Simulation summary

* wurtzite AlN (space group No. 186), C_N-Be_Al complex, charge -1, spin 1/2, about C3v symmetry, nucleus: Al with 4 N at 1.89 to 1.90 Å, 4.79 Å from the atom with the most spin, mean of 3 alike: DD-PBE0 on HSE06 geometries ²⁷Al quadrupolar coupling constant 0.95 MHz, Voronoi atomic spin population ρ 0.004 electrons
* alpha-Al2O3, N_O-Ca_Al complex, charge -1, spin 1/2, about C1 symmetry, nucleus: Al with 5 O at 1.87 to 1.99 Å and 1 N at 1.90 Å, 1.9 Å from the atom with the most spin: HSE06 ²⁷Al quadrupolar coupling constant -5.03 MHz, asymmetry parameter of the electric-field-gradient (EFG) tensor 0.78, Voronoi atomic spin population ρ 0.002 electrons, site-projected net spin of s character (PAW sphere) -0.003 electrons, integrated p spin density inside the atomic PAW sphere -0.004 electrons, d-projected spin magnetization within the atom's PAW sphere 0.002 electrons